DFT results

Within r²SCAN, an interstitial Co atom (Co_i) in hexagonal lanthanum(III) oxide (#164) (remark: this charge state isn't settled) is found to have a shortest Co–O bond length, q = +5 of 1.75 Å, a shortest Co–O bond length, q = +4 of 1.78 Å and a shortest Co–O bond length, q = -3 of 2.00 Å.